{"compound": "wurtzite AlN with 4.17% B on the cation sublattice", "system": "(0001) film, in-plane biaxial strain -1%, a single quasi-random Al46B2N48 configuration", "method": "r2SCAN+rVV10", "remark": "not checked against measurements", "a-axis lattice constant [Å]": 3.052, "unit-cell dimension along the c axis [Å]": 4.967}
{"compound": "polar orthorhombic (Pca21) Hf0.5Zr0.5O2 with La on 6.25% of the cation sites and compensating vacancies on 1.56% of the O sites", "system": "(111) film at -3% biaxial strain, one quasi-random Hf15Zr15La2O63 cell", "method": "GGA-PBEsol", "remark": "not checked against measurements", "a-axis lattice constant [Å]": 5.204, "lattice constant b [Å]": 5.027, "unit-cell dimension along the c axis [Å]": 5.085}
{"compound": "Sc-doped polar orthorhombic (Pca2_1) ZrO2 with Sc on 6.25% of cation sites, compensating vacancies on 1.56% and uncompensated vacancies on 3.12% of the O sites", "system": "0 GPa, Zr30Sc2O61 quasirandom supercell, single configuration", "method": "HSE06", "remark": "not checked against measurements", "a-axis lattice constant [Å]": 5.255, "lattice constant b [Å]": 5.055, "unit-cell dimension along the c axis [Å]": 5.080}
{"compound": "perovskite SrTiO3 with 3 Ba for Sr in 4 formula units", "system": "lowest arrangement found, (111) film clamped to the lattice of SrRuO3, space group Pm, pseudocubic axes a ≤ b ≤ c", "method": "r2SCAN+rVV10", "remark": "not checked against measurements; for one orientation of the dopants", "a-axis lattice constant [Å]": 3.943, "lattice parameter b [Å]": 3.945, "length of lattice vector c [Å]": 3.945, "volume per formula unit [Å^3]": 61.33, "⟨B–X–B⟩ angle (B = octahedral cation, X = bridging anion) [degrees]": 174.1, "maximum absolute deviation of the lattice angles α, β, γ from 90° [degrees]": 1.0}